Computed values

1. orthorhombic ordered Hf0.5Zr0.5O2 in P212121: r²SCAN energy of formation -3.8 eV/atom
2. rhombohedral AlNaTe2 in R3: r²SCAN+rVV10 energy of formation -0.7 eV/atom
3. tetragonal AlMgK2Ge2 in P-4m2: GGA-PBEsol energy of formation -0.2 eV/atom
4. Mg3ZnBeTe5 in P1: r²SCAN+rVV10 energy of formation -0.8 eV/atom
5. rhombohedral In2Zr3N2 in R-3m, treated as non-magnetic: r²SCAN energy of formation -1.2 eV/atom
6. cubic Tc2MoSi in Fm-3m: revTPSS energy of formation -0.3 eV/atom
7. monoclinic HfMgNa2Te4 in P2/m: r²SCAN+rVV10 energy of formation -1.1 eV/atom
8. Ba3Pd2 in C2/m: r²SCAN energy of formation -0.5 eV/atom